Calculated properties

At the MACE-MPA-0 (machine-learned potential) level, hexagonal Mg4IrRhGe2 (space group No. 187) shows an energy of formation of -0.46 eV/atom. At the DFT-PBEsol level, double perovskite Ba2ScTaO6 (space group No. 225) shows an energy of formation of -3.30 eV/atom. At the r2SCAN+SOC level, SrAlAuS3 (space group Cmcm) shows an energy of formation of -1.19 eV/atom. At the DFT-PBEsol level, tetragonal RuCuSn (space group No. 129) shows an energy of formation of 0.15 eV/atom. According to DFT-PBEsol, ZnIn4P4S (space group R3m) has an energy of formation of -0.30 eV/atom. At the revTPSS level, monoclinic Mg5Se2STe2 (space group No. 8) (remark: doubtful: it includes the strain energy of another functional's geometry) shows an energy of formation of -1.16 eV/atom. According to DFT-r2SCAN, trigonal Li2Ta2SeS3 (space group No. 156) has an energy of formation of -1.38 eV/atom. At the PET-OMat-S (machine-learned potential) level, tetragonal Cd3SSe2 (space group No. 119) shows an energy of formation of -0.63 eV/atom. At the DFT-HSE06 level, Ba3CaS4 (space group Cmmm) shows an energy of formation of -2.25 eV/atom. According to DFT-HSE06, tetragonal ordered Ba0.8Sr0.2O (space group No. 87) (remark: doubtful: it includes the strain energy of another functional's geometry) has an energy of formation of -2.58 eV/atom. According to r2SCAN+SOC, tetragonal W2Nb2GeSi7 (space group No. 99) has an energy of formation of -0.31 eV/atom. At the DFT (LDA) level, cubic ordered MgTe0.25Se0.75 (space group No. 215) shows an energy of formation of -1.12 eV/atom.